[DFT (r2SCAN)] Mo3Fe2 in P4/mmm: net moment = 0.89 μB/atom
[hybrid DFT (HSE06)] Cr2TaNb2N5 in P1: net moment = 0.42 μB/atom
[DFT (PBEsol)] LaCuSb2O7Cl in P4/mmm: net moment = 0.09 μB/atom
[DFT (r2SCAN)] MnPt3Ni4 in P4/mmm, (001) biaxial strain, ε = -1% (remark: not the ground state): net moment = 1.02 μB/atom
[PBEsol+SOC] W2TiS2Se2Te2 in P3m1: net moment = 0.02 μB/atom
[DFT (PBEsol)] LaMnTiSi2 in I-4m2, in the LaMnTiGe2 lattice: net moment = 0.30 μB/atom
[PBEsol+SOC] LiNbCoAl in P42/mmc: net moment = 0.13 μB/atom
[mBEEF] Rb2MoBr5I in I4mm: net moment = 0.22 μB/atom
[rVV10] TiScBr6 in R-3, in the TiGaBr6 lattice: net moment = 0.12 μB/atom
[DFT (PBEsol)] NbCo3NiAg in R3m, at 2 GPa: net moment = 0.37 μB/atom
[DFT-LDA] ScCo5 in P6/mmm: net moment = 1.04 μB/atom
[MS2] CoPd in Pmma, (001) biaxial strain, ε = -3%: net moment = 1.14 μB/atom; vs experiment: unstrained CoPd (phase not stated): saturation moment per atom = 1.16 μB